{"formula": "Sc₃Ni₄As₄", "sg": "Immm", "xc": "r²SCAN", "density [g/cm³]": 6.81, "energy above competing phases [meV/atom]": 16, "cohesive energy [eV/atom]": 4.78, "states at Fermi level [per eV per atom]": 0.36}
{"formula": "Cd₃TeSe₂", "sg": "Cc", "xc": "r²SCAN+rVV10", "density [g/cm³]": 5.68, "energy above competing phases [meV/atom]": 7, "cohesive energy [eV/atom]": 2.63}
{"formula": "Dy2BC", "sg": "C2/m", "xc": "r²SCAN", "density [g/cm³]": 7.65, "energy above competing phases [meV/atom]": 2, "states at Fermi level [per eV per atom]": 0.39}
{"formula": "cubic Laves phase dysprosium dialuminide", "xc": "r²SCAN", "density [g/cm³]": 6.00, "energy above competing phases [meV/atom]": -93, "states at Fermi level [per eV per atom]": 0.69, "expt.": "density 5.965 g/cm³ (X-ray density)"}
{"formula": "Th2N2Te", "sg": "I4/mmm", "xc": "r²SCAN", "density [g/cm³]": 9.28, "energy above competing phases [meV/atom]": -368, "cohesive energy [eV/atom]": 6.83, "expt.": "density 9.44 g/cm³ ((Na0.25Bi0.75)2O2Cl type, X-ray density)"}
{"formula": "orthorhombic gadolinium manganite", "xc": "r²SCAN", "density [g/cm³]": 7.46, "energy above competing phases [meV/atom]": -41, "cohesive energy [eV/atom]": 6.13}
{"formula": "Zr₃P", "sg": "P4₂/n", "xc": "r²SCAN", "density [g/cm³]": 6.41, "energy above competing phases [meV/atom]": -49, "cohesive energy [eV/atom]": 6.06, "states at Fermi level [per eV per atom]": 0.72}
{"formula": "La₂Pd₅Ga₃", "sg": "Ibam", "xc": "r²SCAN", "density [g/cm³]": 8.73, "energy above competing phases [meV/atom]": 21, "cohesive energy [eV/atom]": 4.53, "states at Fermi level [per eV per atom]": 0.53}
{"formula": "B20 MnSi", "sg": "P213", "xc": "optB86b-vdW", "density [g/cm³]": 6.04, "energy above competing phases [meV/atom]": -65, "states at Fermi level [per eV per atom]": 0.63, "expt.": "density 5.9 g/cm³ (cubic)"}
{"formula": "Sr₅W₃O₁₄", "sg": "Aea2", "xc": "r²SCAN", "density [g/cm³]": 6.39, "energy above competing phases [meV/atom]": 68, "cohesive energy [eV/atom]": 6.18}
{"formula": "Sc₄SbTe₃", "sg": "I4/mmm", "xc": "r²SCAN", "density [g/cm³]": 5.56, "energy above competing phases [meV/atom]": 52, "cohesive energy [eV/atom]": 4.44, "states at Fermi level [per eV per atom]": 0.58}
{"formula": "Nb2B3", "sg": "Cmcm", "xc": "r²SCAN", "density [g/cm³]": 7.19, "energy above competing phases [meV/atom]": -7, "cohesive energy [eV/atom]": 7.11, "states at Fermi level [per eV per atom]": 0.27}
{"formula": "CuNiS₂", "sg": "Cmc2₁", "xc": "r²SCAN+rVV10", "density [g/cm³]": 4.80, "energy above competing phases [meV/atom]": 33, "cohesive energy [eV/atom]": 4.17, "states at Fermi level [per eV per atom]": 0.16}
{"formula": "Ca2ZrO4", "sg": "Pbam", "xc": "r²SCAN", "density [g/cm³]": 4.22, "energy above competing phases [meV/atom]": -7, "cohesive energy [eV/atom]": 6.53}
{"formula": "RbSn", "sg": "I4₁/acd", "xc": "r²SCAN", "density [g/cm³]": 4.00, "energy above competing phases [meV/atom]": -133, "cohesive energy [eV/atom]": 2.38}
{"formula": "Ta₃BN₂", "sg": "Immm", "xc": "r²SCAN", "density [g/cm³]": 14.46, "energy above competing phases [meV/atom]": 231, "cohesive energy [eV/atom]": 7.53, "states at Fermi level [per eV per atom]": 0.29}
{"formula": "Li₂Ga₇", "sg": "Cm", "xc": "r²SCAN", "density [g/cm³]": 4.90, "energy above competing phases [meV/atom]": -28, "cohesive energy [eV/atom]": 2.79}
{"formula": "Ca₅Al₂Sb₆", "sg": "Pbam", "xc": "r²SCAN", "density [g/cm³]": 4.29, "energy above competing phases [meV/atom]": -18, "cohesive energy [eV/atom]": 3.48, "expt.": "density 4.31 g/cm³ (theoretical density from unit cell)"}
{"formula": "TbNi6Ge4", "sg": "P-6m2", "xc": "r²SCAN", "density [g/cm³]": 8.99, "energy above competing phases [meV/atom]": 7, "states at Fermi level [per eV per atom]": 0.58}
{"formula": "Nd₂Zn₆Ge₃", "sg": "P-62m", "xc": "r²SCAN", "density [g/cm³]": 7.32, "energy above competing phases [meV/atom]": -17, "states at Fermi level [per eV per atom]": 0.12}
{"formula": "Ti₃InC₂", "sg": "P6₃/mmc", "xc": "r²SCAN", "density [g/cm³]": 5.84, "energy above competing phases [meV/atom]": -16, "cohesive energy [eV/atom]": 6.17, "states at Fermi level [per eV per atom]": 0.27}
{"formula": "Ti₂Nb₃Mo₄", "sg": "P-3m1", "xc": "r²SCAN", "density [g/cm³]": 8.51, "energy above competing phases [meV/atom]": 22, "cohesive energy [eV/atom]": 5.78, "states at Fermi level [per eV per atom]": 1.05}
{"formula": "MnP-type platinum monogermanide", "sg": "Pnma", "xc": "r²SCAN+rVV10", "density [g/cm³]": 13.68, "energy above competing phases [meV/atom]": -37, "cohesive energy [eV/atom]": 5.54, "states at Fermi level [per eV per atom]": 0.23}
{"formula": "Hf2NbC", "sg": "R-3m", "xc": "r²SCAN", "density [g/cm³]": 11.35, "energy above competing phases [meV/atom]": 157, "cohesive energy [eV/atom]": 7.12, "states at Fermi level [per eV per atom]": 0.63}
{"formula": "LiY₂Si₂", "sg": "P4/mbm", "xc": "r²SCAN", "density [g/cm³]": 3.71, "energy above competing phases [meV/atom]": 53, "cohesive energy [eV/atom]": 4.54, "states at Fermi level [per eV per atom]": 0.53}
{"formula": "Ac₂ZnO₂", "sg": "I4/mmm", "xc": "r²SCAN", "density [g/cm³]": 7.45, "energy above competing phases [meV/atom]": 68, "cohesive energy [eV/atom]": 5.27, "states at Fermi level [per eV per atom]": 0.43}
{"formula": "Li₂SrBr₄", "sg": "C2/m", "xc": "r²SCAN+rVV10", "density [g/cm³]": 3.36, "energy above competing phases [meV/atom]": 53, "cohesive energy [eV/atom]": 3.57}
{"formula": "Cu₂ZnO₄", "sg": "I4₁/amd", "xc": "r²SCAN+U", "density [g/cm³]": 5.59, "energy above competing phases [meV/atom]": 75}
{"formula": "HoTe (holmium monotelluride)", "sg": "Pm-3m", "xc": "r²SCAN+rVV10", "density [g/cm³]": 9.28, "states at Fermi level [per eV per atom]": 0.365}
{"formula": "Ni11NbO8(BO3)4", "sg": "Pm", "xc": "r²SCAN+U", "density [g/cm³]": 5.35, "energy above competing phases [meV/atom]": 70, "states at Fermi level [per eV per atom]": 0.10}
{"formula": "Ca₂VO₃", "sg": "P-3m1", "xc": "r²SCAN", "density [g/cm³]": 4.07, "energy above competing phases [meV/atom]": 35, "cohesive energy [eV/atom]": 5.77}
{"formula": "Mn2FeO5", "sg": "P21/m", "xc": "r²SCAN+U", "density [g/cm³]": 4.62, "energy above competing phases [meV/atom]": 51}